ordered LaNiAs₀.₅P₀.₅ (P6̄m2); LDA; D(E) averaged from about 0.2 eV below to about 0.2 eV above E_F 0.452 states/eV per atom
Al2CS (P-4m2), at 6 GPa; GW (G₀W₀@r2SCAN); computed E_gap 1.43 eV